Computed values

Compound, Symmetry, System, Method, Remark, Highest power factor over relaxation time (300 K) [×10¹⁰ W/(m K² s)], Highest power factor over relaxation time (600 K) [×10¹⁰ W/(m K² s)], Highest power factor over relaxation time (900 K) [×10¹⁰ W/(m K² s)]
K2MgF4, I4/mmm, holes, HSE06 + spin-orbit coupling, "The holes are so heavy that they may hop rather than move in bands, which the calculation assumes", 7.9, 12, 15